First-principles data

Task: estimate the DFT-r2SCAN result for ordered CdTe$_{0.5}$Se$_{0.5}$ (I-42d).
Answer: calculated density 5.63 g cm⁻³, energy relative to the most stable decomposition products 8 meV/atom and energy of cohesion 2.39 eV atom⁻¹

Task: estimate the DFT-r2SCAN result for AgMg$_{2}$AlTe$_{4}$ (I-42m).
Answer: ΔH$_{f}$ -0.74 eV atom⁻¹

Task: estimate the r2SCAN+rVV10 result for LiEu$_{2}$Al (P4/mmm).
Answer: calculated density 4.82 g cm⁻³, energy relative to the most stable decomposition products 37 meV/atom, energy of cohesion 2.69 eV atom⁻¹ and density of states at the Fermi energy 0.70 per eV per atom

Task: estimate the r2SCAN+rVV10 result for the (110) surface plane of KAg$_{2}$Te$_{2}$ (P2$_{1}$/m).
Answer: γ$_{surf}$ 0.47 J/m2